Simulation summary

* Sc4Cu2O in I4/mmm: r²SCAN cell volume per atom 17 Å3/atom
* R-3c GaF3(01-12) on I-42d CuBS2(101): r²SCAN+rVV10 with HSE06 band edges valence band step from the substrate to the film -5.71 eV, conduction band step from the substrate to the film -0.680 eV
* Ge/Si on Si0.875Sn0.125(110): HSE06 with spin–orbit coupling conduction band step from the first layer to the second layer -0.413 eV, valence band step from the second layer to the first layer 0.747 eV, calculated bandgap of the first layer 0.602 eV, calculated bandgap of the second layer 0.936 eV; vs experimental value: the interface of Ge with Si: conduction band offset 0.16 eV (Si's edge is the higher, average over several interfaces, amorphous or crystalline overlayers, photoemission); the interface of Si with Ge: valence band offset 0.74 eV (in size, Ge grown on Si, not strain-free)
* CdF2(110)/CdP2(100): r²SCAN+rVV10 work of separation per unit area 0.949 J m⁻², shortest distance across the interface 2.31 angstrom, interface dipole (ID) -0.211 eV
* BeSe(110)/Y2O3(110) heterointerface: r²SCAN+rVV10 with HSE06 band edges valence band step from the substrate to the film 2.40 eV, conduction band step from the substrate to the film 0.0605 eV
* Pd(111)/Na3Sb(0001): r²SCAN+rVV10 shortest distance across the interface 2.67 angstrom, interface dipole (ID) 3.16 eV
* cubic CdSe(110)/Bi2O2Te(103): r²SCAN+rVV10 work of separation per unit area 0.636 J m⁻², shortest distance across the interface 2.26 angstrom, interface dipole (ID) 0.689 eV
* Ir(100)/BaSnO3(100), coincidence cell 2: r²SCAN+rVV10 (remark: this method failed a lab check: work of separation) work of separation per unit area 2.32 J m⁻²
* InP/Cd0.9375Mg0.0625S0.875Te0.125 interface, strained to InP (110): HSE06 with spin–orbit coupling (remark: this method failed a lab check: barrier for electrons) conduction band step from the first layer to the second layer -0.128 eV
* PbZrO3(001)/Pb2ZrTiO6(110) [perovskite (100)] heterointerface: r²SCAN+rVV10 with HSE06 band edges valence band step from the substrate to the film -0.130 eV
* TiTa3C2 in P21/c: r²SCAN cell volume per atom 14 Å3/atom
* PtCoO2(0001)/GaP(111)A interface, coincidence cell 2: r²SCAN+rVV10 with HSE06 band edges (remark: this method failed a lab check: a barrier's change between two metals on one substrate) electron injection barrier 1.04 eV, hole injection barrier 1.17 eV